Computed values

Ta3 cluster adsorbed on monolayer MoTe₂, unreacted on the surface / rev-vdW-DF2 (remark: the same calculation in r2SCAN+rVV10 missed its lab check; rests on an intact structure that is metastable against reacting with the surface) / energy of the heaped or upright form less the flat-lying form 0.77 eV
4-atom Nb nucleus on a substrate-free MoS₂ monolayer with one S vacancy for every 16 top S sites, unreacted on the surface / DFT-PBEsol (remark: the same calculation in r2SCAN+rVV10 missed its lab check; rests on an intact structure that is metastable against reacting with the surface; the flat form isn't level) / energy of the heaped or upright form less the flat-lying form 0.76 eV
1T-HfS₂-monolayer-supported Al4 cluster, unreacted on the surface / HSE06+D3(BJ)//r²SCAN+rVV10 (remark: the same calculation in r2SCAN+rVV10 missed its lab check; the flat form isn't level) / energy of the heaped or upright form less the flat-lying form -0.18 eV
3-atom Ru cluster on the hydroxylated m-HfO₂ (1̄11) surface, with terminal and bridging OH coverages of 2.3 and 2.3 nm⁻², unreacted on the surface / rev-vdW-DF2 (remark: the same calculation in r2SCAN+rVV10 missed its lab check; rests on an intact structure that is metastable against reacting with the surface) / energy of the heaped or upright form less the flat-lying form 0.10 eV
a 6-atom Nb cluster on Ag(111), unreacted with the surface / RPBE (remark: the same calculation in r2SCAN+rVV10 missed its lab check) / energy of the heaped or upright form less the flat-lying form 0.04 eV
6-atom tin cluster on oxygen-covered Mo(110) (1/2 monolayer, three-fold hollows, 2×1), unreacted on the surface / r²SCAN+rVV10 (remark: this method missed its lab check; a larger cell may hold a lower, longer shape; rests on an intact structure that is metastable against reacting with the surface) / energy of the heaped or upright form less the flat-lying form 0.56 eV
a 4-atom Zn cluster on bare TiN(100), unreacted with the surface / r²SCAN+rVV10 (remark: this method missed its lab check) / energy of the heaped or upright form less the flat-lying form 0.49 eV
adsorbed silver cluster of 5 atoms on clean RuO₂(110), unreacted on the surface / RPBE (remark: the same calculation in r2SCAN+rVV10 missed its lab check; the slab's magnetism may be an artefact) / energy of the heaped or upright form less the flat-lying form -0.42 eV
Fe_3 cluster supported on bare rutile TiO₂(110), unreacted on the surface / DFT-PBEsol (remark: the same calculation in r2SCAN+rVV10 missed its lab check; depends on the slab's thickness) / energy of the heaped or upright form less the flat-lying form 0.62 eV
a 3-atom Bi cluster on Ru(0001), with a full layer of H in fcc hollows, unreacted with the surface / r²SCAN+rVV10 (remark: this method missed its lab check) / energy of the heaped or upright form less the flat-lying form 2.51 eV
Ta_2/β-Si₃N₄(0001) (bare surface), unreacted on the surface / r²SCAN+rVV10 (remark: this method missed its lab check; an atom lies within the surface; the surface is metastable, as it has a lower form; the flat form isn't level) / energy of the heaped or upright form less the flat-lying form 0.40 eV
Ag3 cluster on Rh(111), unreacted on the surface / RPBE (remark: the same calculation in r2SCAN+rVV10 missed its lab check) / energy of the heaped or upright form less the flat-lying form 0.81 eV
adsorbed tantalum cluster of 5 atoms on clean ZrN(100), unreacted on the surface / DFT-PBEsol (remark: the same calculation in r2SCAN+rVV10 missed its lab check) / energy of the heaped or upright form less the flat-lying form -0.21 eV
a 4-atom Mn cluster on θ-TaN(0001), with a full layer of NH in the places of the next N, unreacted with the surface / RPBE (remark: the same calculation in r2SCAN+rVV10 missed its lab check; rests on an intact structure that is metastable against reacting with the surface; an idealized termination) / energy of the heaped or upright form less the flat-lying form -0.72 eV
6-atom Fe cluster on single-layer hexagonal BN, unreacted on the surface / DFT-PBEsol (remark: the same calculation in r2SCAN+rVV10 missed its lab check) / energy of the heaped or upright form less the flat-lying form -1.82 eV
adsorbed antimony cluster of 6 atoms on clean InP(110), unreacted on the surface / r²SCAN+rVV10 (remark: this method missed its lab check) / energy of the heaped or upright form less the flat-lying form -0.53 eV
a 3-atom Mn cluster on bare TiC(100), unreacted with the surface / DFT-PBEsol (remark: the same calculation in r2SCAN+rVV10 missed its lab check) / energy of the heaped or upright form less the flat-lying form 1.29 eV
Bi cluster of 6 atoms on the hydroxylated α-Al₂O₃(0001) surface, with 15.3 bridging OH per nm², unreacted on the surface / HSE06+D3(BJ)//r²SCAN+rVV10 (remark: the same calculation in r2SCAN+rVV10 missed its lab check; the flat form isn't level) / energy of the heaped or upright form less the flat-lying form -1.60 eV